First-principles data

crystal, space group, case, theory, ionization potential (IP) [eV]
C8H11NO7, P-1, "(01-1) surface, ending in H over O, half a plane of H, half a plane of H, H, NHO, H2O and H3O, from the bulk band edges", r2SCAN+rVV10, 4.84
Cd₂O₃Zn(010) surface, "Imm2, orthorhombic", "terminated by Cd over O, from the bulk band edges", r2SCAN meta-GGA, 5.70